First-principles data

Formula	Space group	System	Method	Remark	Result
clean copper (111) surface	-	reaction SiMe2(nOct)(NMe2) → C12H28NSi* + H* (by C-H scission; SiMe2(nOct)(NMe2) = (dimethylamino)dimethyl(octyl)silane), 1.48 nm² cell	RPBE//r2SCAN+rVV10	r2SCAN+rVV10 missed its lab check on barriers; crowded by its periodic images	activation barrier (from the adsorbed state) 1.54 eV; transition-state energy (relative to the separated reactants) 2.84 eV
Zr adatom on Al-terminated D023 Al3Zr(112)	-	ideal cut, lowest-energy termination	PBEsol	not checked against measurements; uses lower magnetic states in which it wasn't relaxed	effective formation energy (against the bulk, stoichiometric crystal at 300 °C) 1.80 eV
gas-phase reaction AlH2(dmap) → AlH2(CH3N(CH2)CH3) + CH3CHO	-	dmap: 1-dimethylamino-2-propoxide	ωB97M(2)//PBE0-D3(BJ)	the same calculation in ωB97M-V missed its lab check on main-group barriers	activation enthalpy at 298 K (one step) 253.4 kJ/mol
zinc-blende GaAs	F-43m	Sb on Ga's site, charge +2, atom: Ga with 4 As at 2.44 to 2.50 Å, 4.1 Å from the defect	HSE06 ΔSCF on r2SCAN geometries	such values missed their lab check, which had only other elements; one k-point can split like atoms by about 0.3 eV	core-level Ga 2p binding-energy shift (relative to the perfect crystal) 0.53 eV
Si	-	complex of a substitutional Sb impurity and a C interstitial defect, charge -1, Cs symmetry, local vibrational mode: the 2nd highest of 3	r²SCAN	-	isotope shift of the harmonic wavenumber (¹³C in place of ¹²C at the defect's C) -25.4 cm-1; isotope shift of the harmonic wavenumber (³⁰Si in place of ²⁸Si at a Si 1.79 Å from the defect's C) -4.5 cm-1
gas-phase reaction MoO2HCl → MoO2 + HCl	-	-	ωB97M-V//PBE0-D3(BJ)	not checked against measurements; the saddle lies below the separated products; spin-contaminated; the products need a change of spin	activation enthalpy at 298 K (one step) 254.9 kJ/mol; Gibbs energy of activation at 298 K and 1 bar (one step) 249 kJ/mol; Gibbs energy of activation at 500 K and 1 bar (one step) 247 kJ/mol; Gibbs energy of activation at 700 K and 1 bar (one step) 245 kJ/mol
amorphous Ga-Zn oxide (Ga:Zn = 2:1)	-	Ga atom (bonded to 4 O at 1.83 to 1.88 Å), defect-free, quenched sample 2	r²SCAN	such values missed their lab check; a learned potential made the glass	quadrupole coupling C_Q of ⁷¹Ga -8.1 MHz; field-gradient asymmetry η 0.84
dissociation of gaseous TeCl(NH2) into TeCl and NH2	-	-	PBE0-D3(BJ)//ωB97X-D3(BJ)	not checked against measurements	bond dissociation energy at 0 K 2.32 eV
InGaZnO4 (amorphous, quench rate = 270 K/ps)	-	H atom (neighbours Ga at 1.67 Å (which has 4 O), In at 2.34 Å (5 O); nearest O at 2.46 and 2.48 Å) at interstitial H (charge -1; as H on metal; nearest metals Ga at 1.7 Å, In at 2.3 Å, Ga at 2.5 Å, Ga at 2.6 Å and Zn at 3.1 Å)	r²SCAN	such values missed their lab check, which had only other elements; a learned potential made the glass; usually not the lowest form at this charge	quadrupole coupling C_Q of ²H 0.059 MHz; field-gradient asymmetry η 0.20
clean tungsten (110) surface	-	reaction [C4H3N]H* + Hf(NMe2)4 → [C4H3N]Hf(NMe2)3* + HNMe2 (Hf(NMe2)4 = tetrakis(dimethylamido)hafnium) at a full inhibitor layer of pyrrole (bound by pyrrole → C4H4N* + ½ H2; 4.7 per nm²), 1.48 nm² cell, gas at 10 Pa	transition-state theory on r2SCAN+rVV10	not checked against measurements; with estimated vibrations	Arrhenius activation energy of desorption of the gaseous product (250 °C) 0.67 eV; log10 of the prefactor of desorption of the gaseous product in s⁻¹ (250 °C) 18.2; log10 of the rate constant of desorption of the gaseous product in s⁻¹ (250 °C) 11.8
tetragonal (P42/nmc) HfO2 with N on 3.12% of the anion sites and F on 3.12% of the anion sites	-	stress-free, Hf32O60N2F2 cell	r2SCAN+rVV10	this method missed its lab check; the tetragonal cell is distorted, and is tetragonal only on average	mean static permittivity (at fixed strain) 28.2; lowest principal static permittivity (at fixed strain) 19.1; middle principal static permittivity (at fixed strain) 31.2; highest principal static permittivity (at fixed strain) 34.2
β-Si3N4 (0001) facet functionalized with NH2 at 6.0/nm² and NH at 6.0/nm²	-	surface N atom (bonded to 2 H and Si, and to Al of the adsorbate; donating an H bond to N; level with the adsorbate-free surface's top heavy atom) beside intact adsorbed AlHMe2, coverage 0.67 per nm²	r2SCAN+rVV10	-	shortest bond length N-H 1.02 Å; longest bond length N-H 1.03 Å; bond length N-Si 1.79 Å; bond length N-Al (to the adsorbate) 2.01 Å; hydrogen-bond length from H to its acceptor (donated to N) 1.98 Å
P42/nmc-phase ZrO2 whose cation sites are 6.25% Er and whose O sites are 1.56% vacant, the vacancies compensating the dopant	-	clamped to the polar phase's (111) plane at 0% biaxial strain, in its own lowest orientation, one quasi-random Zr30Er2O63 cell	r2SCAN+rVV10	-	mean Born effective charge of Er 3.99 e; mean Born effective charge of Zr 5.41 e; mean Born effective charge of O -2.70 e
the gas-phase dissociative electron attachment e⁻ + SnH3(CF3) → SnH3⁻ + CF3	-	-	ωB97M-V//ωB97X-D3(BJ)	not checked against measurements	thermochemical threshold energy at 0 K 1.04 eV
alpha-Al2O3	R-3c, No. 167	Se dopant on an O site, net spin 0 μB at charge +2 and 1 μB at charge +1	r2SCAN + one-dimensional multiphonon theory with HSE06 coupling	one charge is never the lowest (negative U); a lower electronic state was found; one vibration describes it poorly; such values missed their lab check badly, and real capture can be far faster	direct multiphonon capture cross-section at 300 K (hole capture at charge +1) 3.7e-18 cm²
substrate-free 1L 2H-WS2 with one F adatom	-	-	HSE06	such sites, shapes and spins missed their lab check	height of the F atom above the sheet's outer atomic plane (charge 0) 1.73 Å; Bader charge of the F atom (charge 0) -0.54 e; net spin moment (charge -1) 0.0 μB; distance from the F atom to its nearest neighbour, S (charge -1) 2.48 Å; height of the F atom above the sheet's outer atomic plane (charge -1) 1.71 Å; Bader charge of the F atom (charge -1) -0.77 e
aqueous cleavage of the Si-O bond of SiF3-OH by OH⁻	-	3 further explicit waters, etchant at 1 mol/L, associative path	ωB97M-V/SMD//B3LYP-D4	this method missed its lab check	gas-phase electronic part of the Gibbs energy barrier at 25 °C 137.0 kJ/mol; continuum solvation part of the Gibbs energy barrier at 25 °C -52.9 kJ/mol; zero-point part of the Gibbs energy barrier at 25 °C -19.6 kJ/mol; thermal enthalpy part of the Gibbs energy barrier at 25 °C -2.5 kJ/mol; entropic (-TΔS) part of the Gibbs energy barrier at 25 °C 5.9 kJ/mol
Ni adatom on Si-terminated NiSi2(111) (fluorite structure), one per surface cell	-	cut with its top layer 0.78 Å above the next (Ni) layer, 151 Å² surface cell	LAK + Boltzmann transport	the same calculation in r2SCAN missed its lab check on pure metals	diffuseness 1 - p of electron scattering (share of drift momentum lost, 0 if specular) 0.553; added resistivity times thickness per surface of a thick film 17.33 μΩ cm nm; diffuse-scattering cross-section per defect 6.5 Å²; rise in resistivity times thickness over the clean surface's, scaled to one defect per nm² 2.02 μΩ cm nm
aqueous cleavage of the Si-O bond of Si(CH(CH3)2)(OH)2-OSiH3 (a cluster model of a low-k film or a silane's monolayer) by OH⁻	-	3 further explicit waters, etchant at 1 mol/L, associative path	ωB97M-V/C-PCM//B3LYP-D4	this method missed its lab check; the change with temperature is unreliable	log10 of the Eyring rate per bond in s⁻¹ (80 °C, 1 mol/L of etchant) 4.6
deprotonation of [Ru(C3H3O4)(H2O)4]²⁺ in water to give [Ru(C3H2O4)(H2O)4]⁺ and H⁺	-	ligand, in any protonation state: malonate	r2SCAN-D4/SMD//B3LYP-D4 with no outer waters and a literature proton hydration energy	the same calculation in ωB97M-V/SMD missed its lab check; the method's mean absolute error on like measurements is 4.0 log units	pKa at 25 °C -4.4
clean platinum (111) surface	-	tetrakis(dimethylamido)hafnium adsorbed on a full inhibitor layer of bis(dimethylamino)dimethylsilane (bound by SiMe2(NMe2)2 → SiC6H17N2* + ½ H2; 1.2 per nm²), less one molecule per cell,, 1.67 nm² cell	r2SCAN+rVV10	not checked against measurements	molecular adsorption energy (negative if bound) -3.46 eV
SiI2 adsorbed on Ru/Si-terminated CsCl-type RuSi(110)	-	-	RPBE//rev-vdW-DF2	the same calculation in rev-vdW-DF2 missed its lab check on binding energies; some starts fell apart, so it may be short-lived	harmonic free energy of adsorption at 10 Pa (200 °C) -0.11 eV; harmonic free energy of adsorption at 10 Pa (300 °C) 0.15 eV; harmonic free energy of adsorption at 10 Pa (400 °C) 0.41 eV
Si0.5Ge0.5(100)-(2×1), with one F on each dimer atom	-	etch step (*Si)2GeF2 + F(g) → (*Si)GeF3 + *Si• (F• breaking the Ge-Si back bond, from the Ge side; once the site has reacted with 1 F2), at a site where one Ge atom starts bonded to F at 1.72, F at 1.77, Si at 2.39, Si at 2.40 Å, 1.22 nm² cell	HSE06-D3(BJ)//r2SCAN+rVV10	this method missed its lab check on barriers; a barrierless path may exist; a lower path may exist; its electronic state is in doubt; one random arrangement of the alloy; semilocal DFT tends to lower or remove radicals' barriers; the etchant has already bound at the start; the path was followed in a higher electronic state; the saddle may be that of another motion	activation barrier (from the start of the path) 0.53 eV; transition-state energy (relative to the separated reactants) -1.84 eV
reaction Ni(CH2CHCH2)Cp(g) + 1/3 Si3H8(g) → NiSi(s) + 8/5 CpH(g) + 23/15 H2(g)	-	-	CCSD(T) with measured sublimation enthalpies and rev-vdW-DF2's formation energy of the solid	-	reaction enthalpy at 298 K -1.22 eV
interstitial H in amorphous In-Ga oxide (In:Ga = 3:1)	-	180-atom sample no. 2	HSE06 + transition-state theory with r2SCAN prefactors	a learned potential made the glass; the activation energy is too high, to judge by measurements	activation energy of the defect's diffusivity (charge +1, 100 to 400 °C) 1.19 eV; log10 of the diffusivity's Arrhenius prefactor in cm²/s (charge +1, 100 to 400 °C) -1.9
(410) symmetric tilt boundary between bcc Nb grains with a Σ17 misorientation about [001]	-	-	r²SCAN	may depend on the cell's size	radius of the largest interstitial hole, to the nearest nucleus 2.33 Å
Ni–Ni pair (neutral atoms, isolated)	-	lowest electronic state found, spin-unrestricted	scalar-relativistic r2SCAN	spin-contaminated, so the true ground state's may differ	net number of unpaired spins (0.3 Å apart) 0.00; net number of unpaired spins (0.35 Å apart) 0.00
displacement of 2 H2O from [Ru(H2O)6]²⁺(aq) by C2H4NO2⁻(aq) to form [Ru(C2H4NO2)(H2O)4]⁺(aq)	-	ligand, in any protonation state: glycinate	ωB97M-V/C-PCM//B3LYP-D4 with no outer waters	the same calculation in ωB97M-V/SMD missed its lab check	log10 of the binding constant at 25 °C 22.7
trigonal LaGeI	P-3m1, No. 164	r2SCAN structure	HSE06	without dispersion, so weakly bound layers or chains may lie too far apart	ballistic conductance per area (across the (0001) plane) 0.0244 ×10¹⁵ S/m²; ballistic conductance per area (across the (10-10) plane) 0.261 ×10¹⁵ S/m²; ballistic conductance per area (across the (11-20) plane) 0.271 ×10¹⁵ S/m²; ballistic conductance per area (across the (10-11) plane) 0.249 ×10¹⁵ S/m²
tetragonal Ta3B2	P4/mbm, No. 127	r2SCAN structure	r2SCAN + Boltzmann transport with a constant relaxation time	this method missed its lab check on Hall coefficients for a constant mean free path	ordinary weak-field Hall coefficient at 295 K (negative if electron-like) (field along a) 1.73 ×10⁻¹⁰ m³/C; ordinary weak-field Hall coefficient at 295 K (negative if electron-like) (field along c) 4.01 ×10⁻¹⁰ m³/C; ordinary weak-field Hall coefficient at 295 K (negative if electron-like) (averaged over directions) 2.49 ×10⁻¹⁰ m³/C
the gas-phase ion-pair formation e⁻ + BH2(OEt) → BH2⁻ + OEt⁺ (rearranged) + e⁻	-	-	ωB97M-V//ωB97X-D3(BJ)	not checked against measurements; a ground state's spin is unsure	thermochemical threshold energy at 0 K 12.00 eV
a-InZnO (In:Zn = 1:5)	-	In atom (neighbours O at 2.07, 2.07, 2.15 and 2.19 Å; H at 2.00 Å; nearest metal Zn at 3.03 Å; 2.0 Å from the defect) at an O vacancy holding one H (charge 0; as H on metal; the missing O was bonded to 2 In and 1 Zn; nearest metals In at 2.3 Å, Zn at 2.5 Å, Zn at 2.6 Å, In at 2.7 Å and In at 2.8 Å)	HSE06 on r2SCAN geometries	a learned potential made the glass; the structure isn't a minimum in HSE06; this form is never the stable one in HSE06	net s spin on the atom (in its PAW sphere) 0.002 electrons; net p spin on the atom (in its PAW sphere) 0.004 electrons; net d spin on the atom (in its PAW sphere) 0.002 electrons